Computed values

r2SCAN predicts that a Ga atom (bonded to 4 O; 3.79 Å from the defect) at an O vacancy holding one H (charge -1; as H on metal; the missing O was bonded to 3 In and 1 Zn; nearest metals Zn at 1.5 Å, Zn at 1.7 Å, Zn at 1.8 Å, Zn at 2.4 Å and Zn at 3.2 Å) in a-InGaZnO4 (remark: such values missed their lab check; a learned potential made the glass; metals trap two of the electrons, and in HSE06 such forms are almost never as stable as charge +1; includes a lasting rearrangement of the glass) has a gallium-71 quadrupolar coupling C_Q of 10.7 MHz and an electric field gradient asymmetry parameter of 0.84.